Calculations on S on Si's site next to Te on Si's site in diamond cubic Si (Fd-3m) (charge +1, spin 1/2, about Cs symmetry, nucleus: Te with 3 Si at 2.56 to 2.57 Å, part of the defect, 4.04 Å from the atom with the most spin) with PBEsol on HSE06 geometries (remark: probably depends on the cell's size; sensitive to the k-mesh; the isotropic part lacks core polarization; in a test radical the isotropic part was over 25% off the all-electron value) yield an A_iso(¹²⁵Te) of -653 MHz and an anisotropic ¹²⁵Te hyperfine constant b (A∥ = a + 2b) of -3.63 MHz.